Calculated properties

According to PBE, As2OTe2 in P4/nmm has a mass density of 5.983 g cm⁻³, an average distance from each atom to its closest neighbor of 2.513 Å, a length of lattice vector a of 3.892 Å, a cell parameter along the c axis of 15.43 Å and a mean first-shell distance ⟨R⟩ for the As site of 2.547 Å. At the PBE level, tetragonal Fe2B in I4/mcm shows a mass density of 7.544 g cm⁻³, an average distance from each atom to its closest neighbor of 2.144 Å, a length of lattice vector a of 5.049 Å, a cell parameter along the c axis of 4.231 Å and a ⟨d_NN⟩ (Fe site, 15-fold coordination) of 2.488 Å. Experiment gives it a density of 7.3 g/cm³ (298 K) and a = 5.1 Å (tetragonal). At the r2SCAN level, CSi3O8 in C2/m shows a mass density of 4.063 g cm⁻³, an average distance from each atom to its closest neighbor of 1.647 Å, a b-axis lattice constant of 5.090 Å, a cell parameter along the c axis of 4.212 Å, a conventional unit-cell parameter β of 91.88 degrees and a ⟨d_NN⟩ (C site, 6-fold coordination) of 1.700 Å. According to PBEsol, ScWPt2 in Amm2 has a mass density of 15.86 g cm⁻³, an average distance from each atom to its closest neighbor of 2.673 Å, a length of lattice vector a of 4.479 Å, a b-axis lattice constant of 2.837 Å, a cell parameter along the c axis of 10.20 Å and a ⟨d_NN⟩ (W site, 9-fold coordination) of 2.770 Å.